Relaxed structures from a DFT study of the aqueous cleavage of the In-O bond of InF2(H2O)-OIn(OH)2(H2O) (a cluster model of In2O3) by HF with H3O⁺; 3 further explicit waters, its parts already together

They can include metastable forms and fragments. Learned potentials proposed many of the starting structures.

An intermediate (3 F, 16 H, 2 In and 9 O atoms, charge +1, singlet), relaxed in B3LYP-D4 in a continuum of water:
30
pbc="F F F"
O -0.03 -1.888 1.329
In 0.248 -1.276 -0.806
O -1.792 -1.301 -1.184
O 2.247 -0.958 -0.355
O 0.003 1.067 -0.431
In 0.611 2.008 1.645
O 0.588 -3.439 -1.414
F 1.142 2.931 3.4
F 0.133 0.239 2.656
F 0.899 3.673 0.478
O -2.595 1.069 -0.393
O -1.604 2.464 1.766
O 0.617 -0.746 -3.001
O 2.556 1.127 1.083
H -0.903 -2.284 1.484
H -2.464 0.112 -0.684
H 2.78 -0.88 -1.161
H -1.99 2.241 2.629
H -0.216 -3.987 -1.411
H 1.231 -3.913 -0.859
H -2.121 1.955 1.092
H -3.161 1.494 -1.055
H -0.979 1.252 -0.569
H 0.479 1.559 -1.124
H -2.199 -2.063 -0.744
H 0.016 -1.068 1.917
H -0.202 -0.599 -3.505
H 1.152 0.056 -3.134
H 3.1 0.882 1.849
H 2.458 0.273 0.502

The products' complex (3 F, 16 H, 2 In and 9 O atoms, charge +1, singlet), relaxed in B3LYP-D4 in a continuum of water:
30
pbc="F F F"
O 0.087 0.852 -3.887
In -1.079 0.645 -1.936
O -2.171 0.175 -0.062
O -2.12 -1.155 -2.879
O -2.439 1.956 -2.752
In 0.98 0.056 2.291
O 0.18 2.2 -0.97
F -0.984 0.794 2.074
F 1.403 1.32 3.853
F 1.727 1.415 0.86
O 0.234 -1.37 3.941
O 0.62 -1.486 0.908
O 0.453 -0.812 -1.474
O 3.12 -0.745 2.59
H 1.046 0.709 -3.814
H -1.693 0.418 0.798
H -1.964 -2.001 -2.426
H -3.086 -1.063 -2.943
H 3.232 -1.674 2.326
H 0.79 1.887 -0.225
H 1.275 -2.195 0.993
H 0.261 -2.308 3.688
H -3.164 2.1 -2.125
H 0.722 -1.311 4.78
H -2.407 -0.764 0.013
H -0.017 1.724 -4.305
H 0.54 -1.094 -0.446
H 1.336 -0.526 -1.759
H -0.333 2.946 -0.617
H 3.447 -0.694 3.504
